PET-MAD-S 1.6+D3(BJ) (machine-learned potential) predicts that KRbGeI4 (space group Cmcm) (remark: doubtful: the cell and its end members may not have kept one structure) has a ΔH$_{mix}$ relative to Rb$_{2}$GeI$_{4}$ (I4/mmm) and K$_{2}$GeI$_{4}$ (I4/mmm) of 0.904 meV/atom.